Ga₆N₂P₃As (P3m1, #156), +2% (0001) biaxial strain by PBEsol -> atomic volume 18.0 Å^3/atom
HfMnAuRh (F4̄3m, #216) by r2SCAN -> magnetization M 1.17 μ_B/atom
γ-indium(II) selenide (R3m, #160), under +3% shear between [11̄00] and [0001] by PET-OMAD-S+D3(BJ) (machine-learned potential) (remark: without LO-TO splitting) -> highest phonon wavenumber at q = 0 (without LO–TO splitting) 228 cm-1; vs measured: unstrained InSe (γ (3R), R3m): highest zone-centre phonon = 225 cm⁻¹ (single crystal, A1 nonpolar mode, Raman scattering)
In₂STeSe (Cc, #9) by r2SCAN-L -> CBM effective mass 0.17 m0